[rev-vdW-DF2] ordered Hf0.5Ti0.5S2 [C2/m]: formation energy = -1.58 eV/atom
[DFT (r2SCAN)] HgPbF6 [R-3]: formation energy = -1.90 eV/atom